According to DFT-HSE06, Mo_Co substitutional defect at the interface between CoSi2(001) and Si0.5Ge0.5(001) (impurity sheet density 1.62×10¹⁴ cm⁻²) (remark: the contact is strongly strained; a lone dopant may differ; an idealized interface; the same calculation in r2SCAN failed its lab check) has an interfacial segregation energy relative to bulk CoSi2 of -0.18 eV.

According to DFT-HSE06, Zr_Ti at the C49-TiSi2(010)/Si0.5Ge0.5(001) interface (impurity sheet density 1.62×10¹⁴ cm⁻²) (remark: an idealized interface; the same calculation in r2SCAN failed its lab check) has an E_seg (bulk C49-TiSi2 → interface) of -0.38 eV and a change in electron barrier height upon doping of -0.02 eV.

According to DFT-r2SCAN, the In0.5Al0.5As/In0.5Ga0.5As(001) heterojunction with an interfacial Cl interstitial (impurity sheet density 1.44×10¹⁴ cm⁻²) has an interfacial segregation energy relative to bulk In0.5Ga0.5As of -0.18 eV, an interfacial segregation energy relative to bulk In0.5Al0.5As of -0.06 eV, a partition energy in In0.5Al0.5As relative to In0.5Ga0.5As of -0.12 eV and a shift of the VBO and CBO (In0.5Al0.5As − In0.5Ga0.5As) of -0.04 eV.

At the DFT-r2SCAN level, S in place of N at the interface of TiN(111) on GaN(10-10) (0.76×10¹⁴ per cm²) (remark: the contact is strongly strained; the reference site may not be converged; an idealized interface; this method failed its lab check on Si and Ge) shows an interfacial segregation energy relative to bulk GaN of -1.71 eV and an interfacial segregation energy relative to bulk TiN of -2.17 eV.

At the DFT-HSE06 level, P_Si at the SiO2/Si(001) interface, interface model with a dimer (impurity sheet density 1.69×10¹⁴ cm⁻²) (remark: an idealized interface; this method failed its lab check) shows a dopant segregation energy (interface minus Si bulk) of -0.26 eV.

According to DFT-HSE06, Hf substituting for Ni at the NiSi(100)/Si(111) interface (impurity sheet density 1.3×10¹⁴ cm⁻²) (remark: another sort of site lies lower; the contact is strongly strained; an idealized interface; the same calculation in r2SCAN failed its lab check) has an interfacial segregation energy relative to bulk NiSi of -1.13 eV.

According to DFT-r2SCAN, Ge on (001)-oriented Si0.25Ge0.75 with As occupying Ge or Si lattice sites at the interface (impurity sheet density 1.59×10¹⁴ cm⁻²) (remark: the alloy is an ordered stand-in) has an interfacial segregation energy relative to bulk Si0.25Ge0.75 of 0.00 eV, a dopant segregation energy (interface minus Ge bulk) of -0.05 eV and a partition energy ΔE (in Ge − in Si0.25Ge0.75) of 0.05 eV.

At the DFT-HSE06 level, the Na interstitial at the interface between Ge and the Si(001) substrate (impurity sheet density 1.69×10¹⁴ cm⁻²) shows a dopant segregation energy (interface minus Si bulk) of -0.28 eV, a dopant segregation energy (interface minus Ge bulk) of -0.07 eV and a transfer energy from bulk Si to bulk Ge of -0.22 eV.

At the DFT-HSE06 level, interfacial P-site S in the In0.5Al0.5P/In0.5Ga0.5P(001) heterostructure (impurity sheet density 1.55×10¹⁴ cm⁻²) shows an interfacial segregation energy relative to bulk In0.5Ga0.5P of -0.01 eV, an interfacial segregation energy relative to bulk In0.5Al0.5P of 0.00 eV and a partition energy in In0.5Al0.5P relative to In0.5Ga0.5P of -0.01 eV.

According to DFT-r2SCAN, Be in place of Ge at the interface of GaAs on Ge(001) (1.55×10¹⁴ per cm²) has a dopant segregation energy (interface minus Ge bulk) of -0.56 eV.

At the DFT-r2SCAN level, H as an interstitial at the interface of C54-TiSi2(010) on Si(001) (1.35×10¹⁴ per cm²) (remark: the contact is strongly strained; an idealized interface; this method failed its lab check) shows a dopant segregation energy (interface minus Si bulk) of -1.66 eV, an E_interface − E_bulk(C54-TiSi2) of the dopant of -0.39 eV and a dopant partitioning energy, C54-TiSi2 relative to Si of -1.27 eV.

According to DFT-HSE06, Pd(001)/GaAs(001) contact with Pt substituted for Pd at the interface (impurity sheet density 1.56×10¹⁴ cm⁻²) (remark: this method puts another site lower; an idealized interface; the same calculation in r2SCAN failed its lab check on Si and Ge) has a dopant segregation energy (interface minus Pd bulk) of 0.13 eV.